Simulation summary

cubic cobalt monoaluminide (CoAl) in Pm-3m, cubic, suspended (110)-oriented film, 1.2 nm in thickness,, 6 atomic layers, 300 K, current along [001]
functional: RPBE on rescaled PBEsol geometries
remark: not checked against measurements
ballistic-limit G/W: 10.2 G₀/nm
G_ballistic/A: 0.649 ×10¹⁵ S/m²
ratio of ballistic conductance per cross-sectional area to that of the bulk: 1.39
σ/σ_bulk (same constant τ): 1.06

NiSi in Pnma, free-standing 1.79 nm thick (100) film, 28 atomic layers, both faces Si-terminated and cut 0.87 Å above the next Ni layer, 300 K, current along [010]
functional: PBEsol on rescaled r2SCAN geometries
remark: not checked against measurements
ballistic-limit G/W: 12.7 G₀/nm
G_ballistic/A: 0.551 ×10¹⁵ S/m²
ratio of ballistic conductance per cross-sectional area to that of the bulk: 0.953
σ/σ_bulk (same constant τ): 0.581

Al3Sc in Pm-3m, free-standing 0.61 nm thick (100) film, 3 atomic layers, both faces Al-terminated, 300 K, current along [011]
functional: DFT-r2SCAN
remark: not checked against measurements
conductance per unit width in the ballistic limit (Fermi energy shifted by -0.2 eV): 8.08 G₀/nm
conductance per unit width in the ballistic limit (Fermi energy shifted by -0.1 eV): 7.11 G₀/nm
conductance per unit width in the ballistic limit (Fermi energy shifted by +0.1 eV): 4.17 G₀/nm
conductance per unit width in the ballistic limit (Fermi energy shifted by +0.2 eV): 4.00 G₀/nm

hexagonal tungsten monocarbide (WC) in P-6m2, hexagonal, suspended (0001)-oriented film, 2.41 nm in thickness,, 17 atomic layers, both faces W-terminated, 300 K, current along [1-100]
functional: RPBE on rescaled r2SCAN geometries
remark: not checked against measurements
ballistic-limit G/W: 10.1 G₀/nm
G_ballistic/A: 0.322 ×10¹⁵ S/m²
ratio of ballistic conductance per cross-sectional area to that of the bulk: 1.17
σ/σ_bulk (same constant τ): 1.16

Cu in Fm-3m, free-standing 0.18 nm thick (100) film, 1 atomic layer, 300 K, current along [011]
functional: DFT-r2SCAN
remark: not checked against measurements
conductance per unit width in the ballistic limit (Fermi energy shifted by -0.2 eV): 3.14 G₀/nm
conductance per unit width in the ballistic limit (Fermi energy shifted by -0.1 eV): 3.17 G₀/nm
conductance per unit width in the ballistic limit (Fermi energy shifted by +0.1 eV): 3.26 G₀/nm
conductance per unit width in the ballistic limit (Fermi energy shifted by +0.2 eV): 3.30 G₀/nm

cubic AlIr in Pm-3m, cubic, suspended (100)-oriented film, 1.05 nm in thickness,, 7 atomic layers, both faces Al-terminated, 300 K, current along [010]
functional: PBEsol + non-self-consistent spin-orbit coupling on rescaled r2SCAN geometries
remark: not checked against measurements; run without spin, though it may be magnetic
conductance per unit width in the ballistic limit (Fermi energy shifted by -0.2 eV): 6.17 G₀/nm
conductance per unit width in the ballistic limit (Fermi energy shifted by -0.1 eV): 7.43 G₀/nm
conductance per unit width in the ballistic limit (Fermi energy shifted by +0.1 eV): 8.86 G₀/nm
conductance per unit width in the ballistic limit (Fermi energy shifted by +0.2 eV): 9.11 G₀/nm

PtAl in P213, free-standing 2.19 nm thick (100) film, 18 atomic layers, both faces Al/Pt-terminated and cut 0.92 Å above the next Al/Pt layer, 300 K, current along the less conductive in-plane <100> axis
functional: PBEsol + non-self-consistent spin-orbit coupling on rescaled r2SCAN geometries
remark: not checked against measurements
conductance per unit width in the ballistic limit (Fermi energy shifted by -0.2 eV): 6.62 G₀/nm
conductance per unit width in the ballistic limit (Fermi energy shifted by -0.1 eV): 5.64 G₀/nm
conductance per unit width in the ballistic limit (Fermi energy shifted by +0.1 eV): 5.01 G₀/nm
conductance per unit width in the ballistic limit (Fermi energy shifted by +0.2 eV): 5.75 G₀/nm

Pt in Fm-3m, free-standing 1.8 nm thick (110) film, 13 atomic layers, 300 K, current along [1-10]
functional: DFT-PBEsol
remark: not checked against measurements
ballistic-limit G/W: 43.9 G₀/nm
G_ballistic/A: 1.89 ×10¹⁵ S/m²
ratio of ballistic conductance per cross-sectional area to that of the bulk: 0.884
σ/σ_bulk (same constant τ): 0.746

cubic metallic rhodium (Rh) in Fm-3m, cubic, suspended (111)-oriented film, 1.1 nm in thickness,, 5 atomic layers, with 8 Cl atoms/nm² adsorbed in an ordered layer on the top face, 300 K, current along [1-21]
functional: PBEsol on rescaled r2SCAN geometries
remark: not checked against measurements; the adsorbed atoms are so close that they probably repel and overlap
ballistic-limit G/W: 22.1 G₀/nm
G_ballistic/A: 1.57 ×10¹⁵ S/m²
ratio of ballistic conductance per cross-sectional area to that of the bulk: 0.675
σ/σ_bulk (same constant τ): 0.484

cubic ruthenium monoaluminide (RuAl) in Pm-3m, cubic, suspended (110)-oriented film, 2.95 nm in thickness,, 14 atomic layers, with 7.9 N atoms/nm² adsorbed in an ordered layer on the top face, 300 K, current along [1-10]
functional: RPBE on rescaled r2SCAN geometries
remark: not checked against measurements; functionals differ widely on its moments
conductance per unit width in the ballistic limit (Fermi energy shifted by -0.2 eV): 31.9 G₀/nm
conductance per unit width in the ballistic limit (Fermi energy shifted by -0.1 eV): 30.9 G₀/nm
conductance per unit width in the ballistic limit (Fermi energy shifted by +0.1 eV): 26.6 G₀/nm
conductance per unit width in the ballistic limit (Fermi energy shifted by +0.2 eV): 22.9 G₀/nm

tetragonal niobium monoarsenide (NbAs) in I4_1md, tetragonal, suspended (001)-oriented film, 1.18 nm in thickness,, 8 atomic layers, unlike faces with the top one Nb-terminated, with 8.3 Cl atoms/nm² adsorbed in an ordered layer on the top face, 300 K, current along the less conductive in-plane <100> axis
functional: RPBE on rescaled r2SCAN geometries
remark: not checked against measurements
conductance per unit width in the ballistic limit (Fermi energy shifted by -0.2 eV): 4.83 G₀/nm
conductance per unit width in the ballistic limit (Fermi energy shifted by -0.1 eV): 3.98 G₀/nm
conductance per unit width in the ballistic limit (Fermi energy shifted by +0.1 eV): 2.86 G₀/nm
conductance per unit width in the ballistic limit (Fermi energy shifted by +0.2 eV): 1.52 G₀/nm

cubic iridium (Ir) in Fm-3m, cubic, suspended (110)-oriented film, 0.27 nm in thickness,, 2 atomic layers, 300 K, current along [1-10]
functional: PBEsol + non-self-consistent spin-orbit coupling on rescaled r2SCAN geometries
remark: not checked against measurements
ballistic-limit G/W: 6.24 G₀/nm
G_ballistic/A: 1.78 ×10¹⁵ S/m²
ratio of ballistic conductance per cross-sectional area to that of the bulk: 0.919
σ/σ_bulk (same constant τ): 0.719

cubic cobalt disilicide (CoSi2) in Fm-3m, cubic, suspended (100)-oriented film, 1.77 nm in thickness,, 13 atomic layers, both faces Si-terminated, 300 K, current along [001]
functional: DFT-r2SCAN
remark: not checked against measurements
ballistic-limit G/W: 20.2 G₀/nm
G_ballistic/A: 0.884 ×10¹⁵ S/m²
ratio of ballistic conductance per cross-sectional area to that of the bulk: 1.12
σ/σ_bulk (same constant τ): 0.944

Ag in Fm-3m, free-standing 0.47 nm thick (111) film, 2 atomic layers, 300 K, current along [1-21]
functional: RPBE on rescaled r2SCAN geometries
remark: not checked against measurements
conductance per unit width in the ballistic limit (Fermi energy shifted by -0.2 eV): 5.28 G₀/nm
conductance per unit width in the ballistic limit (Fermi energy shifted by -0.1 eV): 5.46 G₀/nm
conductance per unit width in the ballistic limit (Fermi energy shifted by +0.1 eV): 5.64 G₀/nm
conductance per unit width in the ballistic limit (Fermi energy shifted by +0.2 eV): 5.57 G₀/nm

cubic molybdenum (Mo) in Im-3m, cubic, suspended (100)-oriented film, 3 nm in thickness,, 19 atomic layers, 300 K, current along [011]
functional: PBEsol + non-self-consistent spin-orbit coupling on rescaled r2SCAN geometries
remark: not checked against measurements
conductance per unit width in the ballistic limit (Fermi energy shifted by -0.2 eV): 32.7 G₀/nm
conductance per unit width in the ballistic limit (Fermi energy shifted by -0.1 eV): 29.1 G₀/nm
conductance per unit width in the ballistic limit (Fermi energy shifted by +0.1 eV): 32.0 G₀/nm
conductance per unit width in the ballistic limit (Fermi energy shifted by +0.2 eV): 35.6 G₀/nm

cubic rhodium aluminide (RhAl) in Pm-3m, cubic, suspended (100)-oriented film, 0.45 nm in thickness,, 3 atomic layers, both faces Al-terminated, 300 K, current along [010]
functional: DFT-r2SCAN
remark: not checked against measurements; the relaxation wasn't fully converged; magnetic here, unlike the bulk, perhaps spuriously; functionals differ widely on its moments
conductance per unit width in the ballistic limit (Fermi energy shifted by -0.2 eV): 5.21 G₀/nm
conductance per unit width in the ballistic limit (Fermi energy shifted by -0.1 eV): 5.37 G₀/nm
conductance per unit width in the ballistic limit (Fermi energy shifted by +0.1 eV): 5.67 G₀/nm
conductance per unit width in the ballistic limit (Fermi energy shifted by +0.2 eV): 5.79 G₀/nm

cubic cobalt monosilicide (CoSi) in P2_13, cubic, suspended (100)-oriented film, 0.66 nm in thickness,, 12 atomic layers, both faces Co/Si-terminated and cut 0.87 Å above the next Co/Si layer, with 5.2 F atoms/nm² adsorbed in an ordered layer on the top face, 300 K, current along the less conductive in-plane <100> axis
functional: RPBE on rescaled r2SCAN geometries
remark: not checked against measurements; functionals differ widely on its moments
conductance per unit width in the ballistic limit (Fermi energy shifted by -0.2 eV): 2.23 G₀/nm
conductance per unit width in the ballistic limit (Fermi energy shifted by -0.1 eV): 1.70 G₀/nm
conductance per unit width in the ballistic limit (Fermi energy shifted by +0.1 eV): 2.62 G₀/nm
conductance per unit width in the ballistic limit (Fermi energy shifted by +0.2 eV): 2.99 G₀/nm

orthorhombic platinum monosilicide (PtSi) in Pnma, orthorhombic, suspended (001)-oriented film, 0.6 nm in thickness,, 8 atomic layers, both faces Si-terminated and cut 0.66 Å above the next Pt layer, 300 K, current along [010]
functional: PBEsol on rescaled r2SCAN geometries
remark: not checked against measurements
ballistic-limit G/W: 6.90 G₀/nm
G_ballistic/A: 0.902 ×10¹⁵ S/m²
ratio of ballistic conductance per cross-sectional area to that of the bulk: 2.08
σ/σ_bulk (same constant τ): 1.81

Os in P63/mmc, free-standing 3.09 nm thick (10-10) film, 26 atomic layers, both faces Os-terminated and cut 0.79 Å above the next layer, 300 K, current along [0001]
functional: DFT-r2SCAN
remark: not checked against measurements; magnetic here, unlike the bulk, perhaps spuriously; functionals differ widely on its moments
conductance per unit width in the ballistic limit (Fermi energy shifted by -0.2 eV): 44.6 G₀/nm
conductance per unit width in the ballistic limit (Fermi energy shifted by -0.1 eV): 43.7 G₀/nm
conductance per unit width in the ballistic limit (Fermi energy shifted by +0.1 eV): 40.3 G₀/nm
conductance per unit width in the ballistic limit (Fermi energy shifted by +0.2 eV): 39.6 G₀/nm

cubic nickel monoaluminide (NiAl) in Pm-3m, cubic, suspended (110)-oriented film, 3.04 nm in thickness,, 15 atomic layers, 300 K, current along [001]
functional: PBEsol on rescaled r2SCAN geometries
remark: not checked against measurements
conductance per unit width in the ballistic limit (Fermi energy shifted by -0.2 eV): 37.2 G₀/nm
conductance per unit width in the ballistic limit (Fermi energy shifted by -0.1 eV): 36.8 G₀/nm
conductance per unit width in the ballistic limit (Fermi energy shifted by +0.1 eV): 35.8 G₀/nm
conductance per unit width in the ballistic limit (Fermi energy shifted by +0.2 eV): 35.3 G₀/nm

hexagonal molybdenum monophosphide (MoP) in P-6m2, hexagonal, suspended (10-10)-oriented film, 1.12 nm in thickness,, 8 atomic layers, unlike faces with the top one P-terminated, with 9.7 Cl atoms/nm² adsorbed in an ordered layer on the top face, 300 K, current along [0001]
functional: RPBE on rescaled r2SCAN geometries
remark: not checked against measurements; the adsorbed atoms are so close that they probably repel and overlap
ballistic-limit G/W: 7.17 G₀/nm
G_ballistic/A: 0.492 ×10¹⁵ S/m²
ratio of ballistic conductance per cross-sectional area to that of the bulk: 0.668
σ/σ_bulk (same constant τ): 0.381
ballistic conductance ratio G/G_clean (same crystallographic direction): 0.849

cubic columbium (Nb) in Im-3m, cubic, suspended (111)-oriented film, 0.67 nm in thickness,, 7 atomic layers, 300 K, current along [1-21]
functional: RPBE on rescaled r2SCAN geometries
remark: not checked against measurements; functionals differ widely on its moments
conductance per unit width in the ballistic limit (Fermi energy shifted by -0.2 eV): 6.74 G₀/nm
conductance per unit width in the ballistic limit (Fermi energy shifted by -0.1 eV): 5.46 G₀/nm
conductance per unit width in the ballistic limit (Fermi energy shifted by +0.1 eV): 6.07 G₀/nm
conductance per unit width in the ballistic limit (Fermi energy shifted by +0.2 eV): 6.38 G₀/nm

hexagonal tantalum(III) nitride (TaN) in P-6m2, hexagonal, suspended (0001)-oriented film, 0.72 nm in thickness,, 5 atomic layers, both faces Ta-terminated, with 6.7 N atoms/nm² adsorbed in an ordered layer on the top face, 300 K, current along [11-20]
functional: DFT-r2SCAN
remark: not checked against measurements
conductance per unit width in the ballistic limit (Fermi energy shifted by -0.2 eV): 7.55 G₀/nm
conductance per unit width in the ballistic limit (Fermi energy shifted by -0.1 eV): 7.43 G₀/nm
conductance per unit width in the ballistic limit (Fermi energy shifted by +0.1 eV): 6.62 G₀/nm
conductance per unit width in the ballistic limit (Fermi energy shifted by +0.2 eV): 6.39 G₀/nm

tetragonal tantalum monoarsenide (TaAs) in I4_1md, tetragonal, suspended (112)-oriented film, 0.45 nm in thickness,, 4 atomic layers, unlike faces with the top one Ta-terminated, 300 K, current along [1-10]
functional: PBEsol on rescaled r2SCAN geometries
remark: not checked against measurements; gapped, so only thermal carriers conduct and the value is very unsure
ballistic-limit G/W: 0.186 G₀/nm
G_ballistic/A: 0.0322 ×10¹⁵ S/m²
ratio of ballistic conductance per cross-sectional area to that of the bulk: 0.736
σ/σ_bulk (same constant τ): 0.313

Ta in Im-3m, free-standing 1.17 nm thick (110) film, 5 atomic layers, with 6.5 Cl atoms/nm² adsorbed in an ordered layer on the top face, 300 K, current along [1-1-1]
functional: PBEsol on rescaled r2SCAN geometries
remark: not checked against measurements
ballistic-limit G/W: 16.9 G₀/nm
G_ballistic/A: 1.13 ×10¹⁵ S/m²
ratio of ballistic conductance per cross-sectional area to that of the bulk: 0.626
σ/σ_bulk (same constant τ): 0.403
ballistic conductance ratio G/G_clean (same crystallographic direction): 0.844

cubic wolfram (W) in Im-3m, cubic, suspended (110)-oriented film, 0.67 nm in thickness,, 3 atomic layers, with 7 Cl atoms/nm² adsorbed in an ordered layer on the top face, 300 K, current along [001]
functional: RPBE on rescaled r2SCAN geometries
remark: not checked against measurements; the adsorbed atoms are so close that they probably repel and overlap
ballistic-limit G/W: 8.29 G₀/nm
G_ballistic/A: 0.947 ×10¹⁵ S/m²
ratio of ballistic conductance per cross-sectional area to that of the bulk: 1.05
σ/σ_bulk (same constant τ): 0.620
ballistic conductance ratio G/G_clean (same crystallographic direction): 0.724

RuSi in Pm-3m, free-standing 0.82 nm thick (110) film, 4 atomic layers, 300 K, current along [1-10]
functional: DFT-r2SCAN
remark: not checked against measurements
conductance per unit width in the ballistic limit (Fermi energy shifted by -0.2 eV): 6.75 G₀/nm
conductance per unit width in the ballistic limit (Fermi energy shifted by -0.1 eV): 6.79 G₀/nm
conductance per unit width in the ballistic limit (Fermi energy shifted by +0.1 eV): 6.27 G₀/nm
conductance per unit width in the ballistic limit (Fermi energy shifted by +0.2 eV): 5.96 G₀/nm

CuAl2 in I4/mcm, free-standing 0.57 nm thick (110) film, 5 atomic layers, both faces Al-terminated and cut 1.35 Å above the next Al layer, with 4.9 O atoms/nm² adsorbed in an ordered layer on the top face, 300 K, current along [001]
functional: DFT-r2SCAN
remark: not checked against measurements
ballistic-limit G/W: 2.77 G₀/nm
G_ballistic/A: 0.380 ×10¹⁵ S/m²
ratio of ballistic conductance per cross-sectional area to that of the bulk: 0.341
σ/σ_bulk (same constant τ): 0.222
ballistic conductance ratio G/G_clean (same crystallographic direction): 0.426

NiSi2 in Fm-3m, free-standing 1.24 nm thick (111) film, 12 atomic layers, both faces Si-terminated and cut 0.78 Å above the next Ni layer, with 8 H atoms/nm² adsorbed in an ordered layer on the top face, 300 K, current along [10-1]
functional: DFT-r2SCAN
remark: not checked against measurements
ballistic-limit G/W: 7.08 G₀/nm
G_ballistic/A: 0.441 ×10¹⁵ S/m²
ratio of ballistic conductance per cross-sectional area to that of the bulk: 0.801
σ/σ_bulk (same constant τ): 0.846
ballistic conductance ratio G/G_clean (same crystallographic direction): 0.920

tetragonal moly disilicide (MoSi2) in I4/mmm, tetragonal, suspended (110)-oriented film, 1.81 nm in thickness,, 8 atomic layers, 300 K, current along [1-1-1]
functional: RPBE on rescaled r2SCAN geometries
remark: not checked against measurements
ballistic-limit G/W: 6.86 G₀/nm
G_ballistic/A: 0.291 ×10¹⁵ S/m²
ratio of ballistic conductance per cross-sectional area to that of the bulk: 2.00
σ/σ_bulk (same constant τ): 1.12

hexagonal elemental ruthenium (Ru) in P6_3/mmc, hexagonal, suspended (0001)-oriented film, 1.71 nm in thickness,, 8 atomic layers, with 7.9 O atoms/nm² adsorbed in an ordered layer on the top face, 300 K, current along [11-20]
functional: RPBE on rescaled r2SCAN geometries
remark: not checked against measurements
ballistic-limit G/W: 26.6 G₀/nm
G_ballistic/A: 1.19 ×10¹⁵ S/m²
ratio of ballistic conductance per cross-sectional area to that of the bulk: 0.833
σ/σ_bulk (same constant τ): 0.580
ballistic conductance ratio G/G_clean (same crystallographic direction): 0.801

Co in Fm-3m, free-standing 0.2 nm thick (111) film, 1 atomic layer, 300 K, current along [1-21]
functional: RPBE on rescaled PBEsol geometries
remark: not checked against measurements
conductance per unit width in the ballistic limit (Fermi energy shifted by -0.2 eV): 7.11 G₀/nm
conductance per unit width in the ballistic limit (Fermi energy shifted by -0.1 eV): 7.31 G₀/nm
conductance per unit width in the ballistic limit (Fermi energy shifted by +0.1 eV): 8.05 G₀/nm
conductance per unit width in the ballistic limit (Fermi energy shifted by +0.2 eV): 7.99 G₀/nm